Computed values

Dy2CuO4 (dysprosium copper oxide) (No. 139) by DFT-PBEsol => a 3.832 angstrom, unit-cell parameter c 11.43 angstrom, crystal density 8.960 g cm⁻³, mean nearest-neighbor separation 2.100 angstrom
YZr2Ge4 (yttrium zirconium germanide) (No. 71) by PET-OMAD-S (machine-learned potential) => isotropic shear modulus μ (Hill approximation) 45.23 GPa, modulus of elasticity (Hill average) 117.3 GPa, ν_VRH 0.297, longitudinal wave speed c_L in a polycrystal 4.779 km/s, polycrystalline shear wave velocity 2.569 km/s, Debye temperature Θ_D from the average sound velocity 317.5 K